{"formula": "CH3C(O)2CHC(CH2)O/Ru(10-15)", "xc": "rev-vdW-DF2", "shortest C-Ru distance (adsorbate C, surface Ru) [Å]": 2.17, "shortest O-Ru distance (adsorbate O, surface Ru) [Å]": 2.02, "d_max(C-C) within the adsorbate [Å]": 1.53, "longest intra-adsorbate C-O bond length [Å]": 1.43}